Y4GeTe4 (space group #12) (at 300 K) was studied in r2SCAN+rVV10, where its frequency below which heat is carried in 100 nm grains (50%) equals 57 cm-1 and its frequency below which heat is carried in 100 nm grains (90%) equals 130 cm-1.

Ba2Zn2As3 (space group #12) (at 300 K) was studied in r2SCAN+rVV10, where its frequency below which heat is carried in 100 nm grains (50%) equals 45 cm-1 and its frequency below which heat is carried in 100 nm grains (90%) equals 102 cm-1.

Within DFT-r2SCAN, BaGa2O3S (space group #44) (at 300 K) is found to have a frequency below which heat is carried in 100 nm grains (50%) of 51 cm-1 and a frequency below which heat is carried in 100 nm grains (90%) of 258 cm-1.

CdSnSbAs (space group #24) (at 300 K) was studied in r2SCAN+rVV10, where its frequency below which heat is carried in 100 nm grains (50%) equals 41 cm-1 and its frequency below which heat is carried in 100 nm grains (90%) equals 100 cm-1.

CuPtPS2 (space group #36) (at 300 K) was studied in DFT-r2SCAN, where its frequency below which heat is carried in 100 nm grains (50%) equals 76 cm-1 and its frequency below which heat is carried in 100 nm grains (90%) equals 140 cm-1.

Al5O6(BO3) (space group Cmc21) (at 300 K) was studied in DFT-r2SCAN, where its frequency below which heat is carried in 100 nm grains (50%) equals 120 cm-1 and its frequency below which heat is carried in 100 nm grains (90%) equals 380 cm-1.

Within r2SCAN+U, FeZr3F15 (space group #167) (at 300 K) is found to have a frequency below which heat is carried in 100 nm grains (50%) of 75 cm-1 and a frequency below which heat is carried in 100 nm grains (90%) of 223 cm-1.

Ba3Ga2N4 (space group Pnna) (at 600 K) was studied in DFT-r2SCAN, where its frequency below which heat is carried in 100 nm grains (50%) equals 69 cm-1 and its frequency below which heat is carried in 100 nm grains (90%) equals 278 cm-1.

Mg2Ga2SeS4 (space group #164) (at 600 K) was studied in r2SCAN+rVV10, where its frequency below which heat is carried in 100 nm grains (50%) equals 83 cm-1 and its frequency below which heat is carried in 100 nm grains (90%) equals 133 cm-1.

Within DFT-r2SCAN, Ba3Zn3(TeO6)(PO4)2 (space group #150) (at 300 K) is found to have a frequency below which heat is carried in 100 nm grains (50%) of 43 cm-1 and a frequency below which heat is carried in 100 nm grains (90%) of 221 cm-1.

Within r2SCAN+rVV10, K3ScP2 (space group #72) (at 600 K) is found to have a frequency below which heat is carried in 100 nm grains (50%) of 49 cm-1 and a frequency below which heat is carried in 100 nm grains (90%) of 189 cm-1.

Within DFT-r2SCAN, Ge2P2S6 (space group #14) (at 300 K) is found to have a frequency below which heat is carried in 100 nm grains (50%) of 38 cm-1 and a frequency below which heat is carried in 100 nm grains (90%) of 119 cm-1.

Within DFT-r2SCAN, La2ThS5 (space group #62) (at 600 K) is found to have a frequency below which heat is carried in 100 nm grains (50%) of 45 cm-1 and a frequency below which heat is carried in 100 nm grains (90%) of 118 cm-1.

Al2BiAs (space group #122) (at 300 K) was studied in r2SCAN+rVV10, where its frequency below which heat is carried in 100 nm grains (50%) equals 56 cm-1 and its frequency below which heat is carried in 100 nm grains (90%) equals 128 cm-1.

α-lithium nitridovanadate (at 300 K) was studied in DFT-r2SCAN, where its frequency below which heat is carried in 100 nm grains (50%) equals 136 cm-1 and its frequency below which heat is carried in 100 nm grains (90%) equals 410 cm-1.

niobium oxide triiodide (space group #5) (at 600 K) was studied in r2SCAN+rVV10, where its frequency below which heat is carried in 100 nm grains (50%) equals 149 cm-1 and its frequency below which heat is carried in 100 nm grains (90%) equals 751 cm-1.

palladium bromide (space group #15) (at 600 K) was studied in r2SCAN+rVV10, where its frequency below which heat is carried in 100 nm grains (50%) equals 71 cm-1 and its frequency below which heat is carried in 100 nm grains (90%) equals 112 cm-1.

Within DFT-r2SCAN, YCrOTe2 (space group #12) (at 300 K) is found to have a frequency below which heat is carried in 100 nm grains (50%) of 64 cm-1 and a frequency below which heat is carried in 100 nm grains (90%) of 114 cm-1.

Ba2S3 (space group I41md) (at 300 K) was studied in r2SCAN+rVV10, where its frequency below which heat is carried in 100 nm grains (50%) equals 50 cm-1 and its frequency below which heat is carried in 100 nm grains (90%) equals 140 cm-1.

Within r2SCAN+U+rVV10, vanadium(III) chloride (space group #2) (at 600 K) is found to have a frequency below which heat is carried in 100 nm grains (50%) of 58 cm-1 and a frequency below which heat is carried in 100 nm grains (90%) of 145 cm-1.

Within DFT-r2SCAN, YBi2O4I (space group P4/mmm) (at 600 K) is found to have a frequency below which heat is carried in 100 nm grains (50%) of 74 cm-1 and a frequency below which heat is carried in 100 nm grains (90%) of 315 cm-1.

FeSnSbO6 (space group #102) (at 300 K) was studied in r2SCAN+U, where its frequency below which heat is carried in 100 nm grains (50%) equals 114 cm-1 and its frequency below which heat is carried in 100 nm grains (90%) equals 257 cm-1.

Within DFT-r2SCAN, reidite-type hafnium orthosilicate (at 300 K) is found to have a frequency below which heat is carried in 100 nm grains (50%) of 105 cm-1 and a frequency below which heat is carried in 100 nm grains (90%) of 417 cm-1.

Within DFT-r2SCAN, MgZn3S4 (space group I-42m) (at 300 K) is found to have a frequency below which heat is carried in 100 nm grains (50%) of 63 cm-1 and a frequency below which heat is carried in 100 nm grains (90%) of 130 cm-1.

Within r2SCAN+rVV10, PrTbYb2S6 (space group #11) (at 300 K) is found to have a frequency below which heat is carried in 100 nm grains (50%) of 60 cm-1 and a frequency below which heat is carried in 100 nm grains (90%) of 108 cm-1.

Within r2SCAN+rVV10, Rb2Mn3Se4 (space group #72) (at 300 K) is found to have a frequency below which heat is carried in 100 nm grains (50%) of 44 cm-1 and a frequency below which heat is carried in 100 nm grains (90%) of 134 cm-1.

BiMnSe3 (space group #11) (at 300 K) was studied in r2SCAN+rVV10, where its frequency below which heat is carried in 100 nm grains (50%) equals 36 cm-1 and its frequency below which heat is carried in 100 nm grains (90%) equals 103 cm-1.

Within r2SCAN+U, cobalt antimonate (space group #162) (at 600 K) is found to have a frequency below which heat is carried in 100 nm grains (50%) of 98 cm-1 and a frequency below which heat is carried in 100 nm grains (90%) of 338 cm-1.

Within DFT-r2SCAN, SrCa3F8 (space group Pm-3m) (at 300 K) is found to have a frequency below which heat is carried in 100 nm grains (50%) of 102 cm-1 and a frequency below which heat is carried in 100 nm grains (90%) of 264 cm-1.

Ba4NiO6 (space group #167) (at 600 K) was studied in r2SCAN+U, where its frequency below which heat is carried in 100 nm grains (50%) equals 56 cm-1 and its frequency below which heat is carried in 100 nm grains (90%) equals 221 cm-1.

Within DFT-r2SCAN, α-cadmium chromate (at 600 K) is found to have a frequency below which heat is carried in 100 nm grains (50%) of 55 cm-1 and a frequency below which heat is carried in 100 nm grains (90%) of 203 cm-1.

Sr3BN3 (space group P4/mmm) (at 300 K) was studied in DFT-r2SCAN, where its frequency below which heat is carried in 100 nm grains (50%) equals 90 cm-1 and its frequency below which heat is carried in 100 nm grains (90%) equals 262 cm-1.